zinc blende Si0.5Ge0.5
functional: r²SCAN+rVV10
remark: doubtful: it includes the strain energy of another functional's geometry
ΔH_mix from the Fd-3m end members Si and Ge: 14.13 meV atom⁻¹

ordered Si0.125Ge0.875 [P-43m]
functional: DFT (PBE)
ΔH_mix from the Fd-3m end members Si and Ge: 9.818 meV atom⁻¹